We ran DFT (PBEsol) on the (110) surface plane of Ti5Pd3 in P4/mmm (10.2 Å thick layer) and found that its workfunction is 4.1 eV.
We ran DFT (PBEsol) on a (110) film of HoPO4 (approximately 10 Å thick, with Se on the outermost O sites) and found that its workfunction is 4.7 eV.
When the (0001) surface plane of YbAl2Ge2 in P-3m1 (20.2 Å thick layer) is calculated with hybrid DFT (HSE06) (remark: doubtful), the workfunction is 4.3 eV.
We ran HSE12s on the (11-20) surface plane of Hf2ZrN2 in R3m (8.0 Å thick layer) and found that its workfunction is 3.4 eV.